With PBEsol+DMFT, we obtain for the (010) face of Pd4PtMg in Cmmm (d_slab = 11.6 Å) a calculated band gap of 0.00 eV.
With DFT (PBEsol), we obtain for the neutral Au_{S} defect in ZnAuRbS2 in Cmme (30-atom cell, μ_i = μ_i(pure element)) a formation energy of 3.10 eV.
With mBEEF, we obtain for a neutral Rh vacancy (11-fold site) in Rh3Ga4 in R-3m (28-atom cell, Rh-rich) (remark: doubtful: it includes the strain energy of another functional's geometry) a formation energy of 1.63 eV.
Calculations on S substituting for Br in K2PtBr4 in P4/mmm (1 in 16) with hybrid DFT (HSE06) (remark: doubtful: the result may have an error that comes from the set-up or the analysis) yield a largest spin moment on one atom of 0.415 μB.
With optB88-vdW, we obtain for the (110) face of LaMg8 in I4/mmm (d_slab = 20.3 Å) a density of states within about 0.2 eV of the Fermi level of 0.490 states/eV per atom.
With DFT (LDA), we obtain for As substituting for Sb (site 1 of 3) in hexagonal Sb2Te in P-3m1 (1 in 24) (remark: doubtful) a density of states within about 0.4 eV of the Fermi level of 0.161 states/eV per atom.
With HISS, we obtain for the neutral Ni_{Cu} defect (next to 11 Cu and 1 Ni) in Cu5Ni2Co in Pm (calculated in a cell of 32 atoms) (remark: doubtful: the cells may be in different spin or electronic states, so their differences needn't come from the stated change) a density of states within about 0.4 eV of the Fermi level of 0.229 states/eV per atom, a spin polarisation near the Fermi level of -12.90 %, a net spin moment of the cell of 15.79 μB and a largest spin moment on one atom of 2.354 μB.
With mBEEF, we obtain for Bi substituting for Zr in MgZrF6 in Fm-3m (1 in 4) (remark: doubtful: it includes the strain energy of another functional's geometry) a substitution energy of 9.95 eV.